DFT results

formula, space group, case, method, remark, result, experiment
CoNbRu(101) surface, "Imma, No. 74", -, DFT-r2SCAN, -, E_surf 2.57 J/m^2, -
Ag2Se2SnTe2Zn, "C2, No. 5", -, r2SCAN+rVV10, -, net spin moment 0.00 μB per atom, -
Zr2Au3, P4/nmm, "face: (1 1 0), rich: Au", r2SCAN+rVV10, -, surface energy of the most stable (110) termination in the Au-rich limit 1.64 J/m^2; work function of the energetically preferred (110) termination in the gold-rich limit 4.35 eV, -
GeSeS, P21/c, -, DFT-r2SCAN, -, G 7 GPa; E 18 GPa, -
TaTe3, "Cmcm, No. 63", -, rev-vdW-DF2, -, atomic volume 26.6 A^3/atom, -
IrMo3O36Sc17, "P1, No. 1", -, DFT-r2SCAN, -, E_form -3.32 eV per atom, -
Cr2Te4V, "C2/m, No. 12", -, DFT-r2SCAN, -, atomic volume 25.1 A^3/atom, -
CNb2S MAX phase, -, -, "RPA on RPBE's orbitals, for r2SCAN's lowest face", -, surface energy in the random phase approximation 1.34 J/m^2, -
Ba17Cr12RhS36, P1, (10-1) surface, DFT-r2SCAN, may be polar, E_surf 0.59 J/m^2, -
Bi2S2Se(0001) surface, "R-3m, No. 166", -, DFT-r2SCAN, -, ionization potential 6.60 eV, -
MgPd2Sn2(011) surface, "Pmmn, No. 59", -, DFT-r2SCAN, -, E_surf 0.90 J/m^2, -
Rh7Ru5, "Cmmm, No. 65", -, r2SCAN+rVV10, -, G 199 GPa; E 493 GPa, -
CuLuO3, "Pnma, No. 62", -, DFT-r2SCAN, -, bulk modulus K 152 GPa, -
MgAl2O4 spinel, Fd-3m, -, DFT-HSE06, -, theoretical band gap 7.18 eV, -
InRh2Te, "P2_1/c, No. 14", -, DFT-r2SCAN, -, bulk modulus K 123 GPa, -
Ag3Hg2In3Te8, "P-4, No. 81", -, DFT-HSE06, -, theoretical band gap 0.65 eV, -
Ir3La6Sn, "P2_1/m, No. 11", -, r2SCAN+rVV10, -, net spin moment 0.00 μB per atom, -
Ge2LaMn, "Cmcm, No. 63", -, DFT-r2SCAN, -, largest atom-resolved magnetic moment 3.71 μ_B; J_s 0.00 T; absolute value of the spin polarization at E_F 0.00 %; ferromagnetic stabilization energy relative to the lowest competing magnetic order -96 meV per magnetic atom, -
B2Pd13(101) surface, "P-1, No. 2", -, DFT-r2SCAN, -, E_surf 1.69 J/m^2, -
AgMg2AlTe4, I-42m, (102) surface, r2SCAN+rVV10, -, ionization potential 5.63 eV, -
AlGdO3 perovskite, -, -, DFT-HSE06, -, largest atom-resolved magnetic moment 6.87 μ_B; J_s 0.00 T; ferromagnetic stabilization energy relative to the lowest competing magnetic order -1 meV per magnetic atom, "ordered moment = 6.1 μB (for Gd, below 0.83 of the Néel temperature, neutron diffraction)"
AgGaSSe(221) surface, "Cc, No. 9", -, r2SCAN+rVV10, -, E_surf 0.57 J/m^2, -
ordered Mg0.5Hg0.25Cd0.25S(001) surface, "I-42m, No. 121", -, DFT-r2SCAN, -, E_surf 0.71 J/m^2, -
BiCuP2Se6, "R-3, No. 148", -, r2SCAN+rVV10, -, G 15 GPa; E 38 GPa, -
ordered ZnSe0.2S0.8, "I-4m2, No. 119", -, r2SCAN+rVV10, no self-trapped carrier was found, STH binding energy 0.00 eV, -
Heusler GaNi2Ta, -, -, r2SCAN+rVV10, -, E_form -0.38 eV per atom, -
Cd2HgSTe2, "Cmc2_1, No. 36", -, a search for surface states (r2SCAN+rVV10), may differ on a face or cut of like energy, theoretical extent of unoccupied surface states into the band gap 0.00 eV; theoretical intrusion of filled surface bands into the bulk gap 0.00 eV; theoretical total extent of surface states into the band gap 0.00 eV, -
Nb2O3(201) surface, "C2/c, No. 15", -, DFT-r2SCAN, -, vacuum work function 4.50 eV, -
Pb11CdSn4Te16, Cm, -, HSEsol, -, E_form -0.39 eV per atom, -
Fe13Co3, P4/mmm, (110) surface, DFT-r2SCAN, "on the Fe side of (110), with the saddle 0.04 eV below the gas", r²SCAN barrier height E_b for dissociative chemisorption of gaseous H2O 0.00 eV, -
Cd3STe2, "Fdd2, No. 43", -, r2SCAN+rVV10, -, D_calc 5.57 g/cm³; ΔE vs. competing phases 19 meV atom⁻¹; cohesion energy 2.60 eV per atom, -
F6SnZn(01-12) surface, "R-3, No. 148", -, "HSE06, as a correction to r2SCAN+rVV10", -, ionization energy I from DFT-HSE06 11.92 eV; depth of the HSE06 conduction band edge below the vacuum level at the most stable surface 5.52 eV, -